Simulation summary

| formula | symmetry | system | functional | remark | result |
|---|---|---|---|---|---|
| W3MoS2Se4Te2 | P3m1, trigonal | bromine replacing selenium (site 3 of 4), on 1 of 12 sublattice sites | r2SCAN+D3(BJ) | - | lattice parameter a 3.325 angstrom; c 26.31 angstrom; ⟨dNN⟩ (dopant site, 3-fold coordination) 2.647 angstrom; per-atom volume change ΔV/V0 0.269 % |
| MgZn2-type ScTc2 | - | neutral missing technetium atom (6-fold site), 36-atom supercell | DFT-PBEsol | - | electronic density of states near the Fermi level (within about 0.4 eV) 0.947 states/eV per atom |
| NiIn6Bi2(10-10) surface | P-62m, hexagonal | film thickness 6.9 Å | DFT-r2SCAN | - | vacuum work function 4.26 eV |
| ordered Ge0.75Si0.25 | P3m1, trigonal | nitrogen replacing silicon (site 1 of 4), on 1 of 12 sublattice sites | DFT-r2SCAN | - | lattice parameter a 3.926 angstrom; c 25.79 angstrom; ⟨dNN⟩ (dopant site, 4-fold coordination) 2.081 angstrom; per-atom volume change ΔV/V0 -2.389 % |
| Ta3WMn2 | P4/mmm | (110) surface, 8.7 Å film | DFT-HSE06 | - | vacuum work function 4.93 eV |
| InAl2As3 | Cmc21 | - | DFT-r2SCAN | - | volume per atom 24.5 A^3/atom |
| ScAgZrS4 | Imma, orthorhombic | neutral missing sulfur atom (next to 1 Ag, 1 Sc and 2 Zr), 28-atom supercell | mTASK | - | calculated maximum gap around the Fermi energy 1.487 eV; calculated occupied-unoccupied gap 1.487 eV |
| Ag2CuZn3(010) surface | Cmmm, orthorhombic | film thickness 6.3 Å | HSE12 | doubtful: it includes the strain energy of another functional's geometry | surface energy 1.11 J m-2 |
| MgCdS2 | Cm | - | DFT-r2SCAN | - | volume per atom 23.9 A^3/atom |
| NaMgCuF6(11-20) surface | P312, trigonal | film thickness 10.3 Å | DFT-HSE06 | doubtful: the run may have ended in a false, metastable or unconverged electronic or spin state | net magnetic moment μ 0.11 μ_B/atom |
| MnCr2TeO8 | Cmmm, orthorhombic | neutral missing oxygen atom (next to 2 Cr and 1 Te), 24-atom supercell | DFT-r2SCAN | not the ground state | average outward breathing displacement of the defect's nearest neighbours 0.001 angstrom; largest atomic shift in the host crystal 0.147 angstrom |
| LaY2Ga6 | P-31m, trigonal | aluminum replacing gallium, on 1 of 18 sublattice sites | SG4 | - | electronic density of states near the Fermi level (within about 0.4 eV) 0.490 states/eV per atom |
| LaIrSn3 | I4mm | (100) surface, 11.9 Å film | optPBE-vdW | - | electronic density of states near the Fermi level (within about 0.2 eV) 0.409 states/eV per atom |
| ZrTiPdIn | P4mm, tetragonal | - | PET-MAD-S 1.6 (machine-learned potential) | - | Voigt–Reuss–Hill shear modulus 34.11 GPa; E_Hill 91.90 GPa; single-crystal elastic constant C11 124.7 GPa; single-crystal elastic constant C12 81.75 GPa; single-crystal elastic constant C13 88.91 GPa; single-crystal elastic constant C33 135.8 GPa |
| Cd2SSe | I41/amd | neutral Se vacancy, 32-atom cell | DFT-HSE06 | - | calculated maximum gap around the Fermi energy 0.255 eV; calculated occupied-unoccupied gap 0.000 eV |
| TiNb2As | P1, triclinic | - | DFT-HSE06 | - | electronic density of states near the Fermi level (within about 0.4 eV) 0.563 states/eV per atom |